DFT results

An In atom (neighbours O at 2.09, 2.11, 2.16, 2.17 and 2.58 Å; nearest metal In at 2.90 Å; 3.7 Å from the defect) at an O vacancy holding one H (charge 0; as H on metal; the missing O was bonded to 2 In and 2 Ga; nearest metals Ga at 2.0 Å, In at 2.3 Å, Ga at 2.4 Å, In at 2.4 Å and Ga at 3.4 Å) in amorphous InGaO_x (In/Ga = 3/1) was studied in DFT (r2SCAN) (remark: a learned potential made the glass; it may ionize in a larger cell; this form is never the stable one in HSE06), where its s-orbital spin population in the atom's PAW sphere equals 0.043 electrons, its p component of the local spin magnetization in the PAW sphere equals 0.041 electrons and its local d spin magnetization in the PAW sphere equals 0.014 electrons.
Within DFT (r2SCAN), Ge on P's site at the perfect screw dislocation in GaP (space group No. 216) (Burgers vector 1/2⟨110⟩, line along ⟨110⟩, core structure: glide set, reconstructed with a double period, one defect per 15.4 Å of line) is found to have a nearest-neighbor distance of Ge at the dislocation core, charge state -1 of 2.37 Å, a Loewdin partial charge of the germanium atom at the dislocation core, for overall defect charge -1 of -0.04 e, a separation between the most favourable binding site and the centre of the dislocation core in charge state -1 of 0.6 Å and a ΔV/V (Voronoi) of its most favorable site in the clean core (q = -1) of 1.3 %.
Within LAK, F on O's site in a stack of orthorhombic Hf0.5Zr0.5O2 between W(001) electrodes with 6.0 more O per nm² (interface 2, 1.9 Å from the electrode's outermost plane, site bonded to 1 Hf and 2 W, 7.5×10¹³ /cm²) (remark: one site in one model) is found to have a Bader electron transfer from the defect to the electrode of 0.51 and a Q$_{Bader}$(F) of -0.83 e.
Within harmonic transition-state theory on r²SCAN+rVV10//rev-vdW-DF2, the reaction Ru(cyclo[C(CHCH3)CHCHCHCH])(EtCp)* → Ru(EtCp)* + cyclo[C(CHCH3)CHCHCHCH]* on Ru/Si-terminated CsCl-type RuSi(110) (remark: the same calculation in rev-vdW-DF2 missed its lab check on barriers) is found to have a log10(k$_{f}$/s⁻¹) at 200 °C of 10.2, a log10(k$_{f}$/s⁻¹) at 300 °C of 10.8, a log10(k$_{f}$/s⁻¹) at 400 °C of 11.1 and a lg(k$_{rev}$/s⁻¹) at 300 °C, site-normalised, unit coverages of 2.7.
Within r²SCAN with half a core hole, an O atom (neighbours Zn at 1.87 Å (which has 4 O), Ga at 1.90 Å (5 O), In at 2.12 Å (6 O)) in a-InGaZnO$_{4}$ obtained at a quenching rate of 3 K ps⁻¹ (no defects, quench #3, broadening = 1 eV, energy calibrated to expt. ZnO peak) (remark: such values missed their lab check; a learned potential made the glass) is found to have a X-ray absorption onset E$_{onset}$ at the O K edge (0.25 Mb criterion) of 531.84 eV, a centre of gravity of the oxygen K-edge X-ray absorption spectrum over 528–548 eV of 538.96 eV, an energy position of peak 1 of 4 in the O K-edge X-ray absorption near-edge structure of 534.1 eV, an absorption peak position E$_{peak}$ at the O K edge (peak 2 of 4) of 537.1 eV, an energy of the 3rd of 4 peaks in the O K-edge XAS spectrum of 542.0 eV and an E$_{peak}$ (O K-edge XAS, peak 4 of 4) of 546.5 eV.
A Pd-on-Hf substitution in monoclinic HfO$_{2}$ (charge 0, atom: Pd with 6 O at 1.96 to 2.16 Å, part of the defect) was studied in PBEsol ΔSCF on r²SCAN geometries (remark: such values missed their lab check, which had only other elements; less sure, as charge may have moved towards the hole), where its Pd 3d XPS chemical shift vs. Pd on the Hf site (q = -2) equals 2.94 eV.
A C atom (in a molecule with no bond to the surface; bonded to H, C and N; 0.6 Å below the adsorbate-free surface's top heavy atom) of intact adsorbed imidazole on amorphous SiO$_{2}$ with 4.1 Si-CH$_{3}$ groups/nm² (at a coverage of 0.69/nm²) was studied in PBEsol ΔSCF on r²SCAN+rVV10 geometries (remark: its lab check passed, but had no case like this; one small patch, and a learned potential made the glass), where its C 1s BE (vs. E$_{vac}$ of the adsorbate-free surface, one-point calibration to experiment) equals 289.58 eV.
the eighth intermediate in the aqueous cleavage of the Si-N bond of Si(NH2)2(OH)-N(SiH3)2 (a cluster model of silicon nitride) by water (helped by H3PO4) (3 further explicit waters, etchant at 1 mol/L, associative path; at this point: adduct) was studied in ωB97M-V/SMD//B3LYP-D4, where its Si-N Wiberg bond order (bond to the leaving group) equals 0.42, its intrinsic atomic orbital partial charge on the central silicon atom equals 1.75 e and its intrinsic atomic orbital (IAO) charge of the departing nitrogen equals -1.09 e.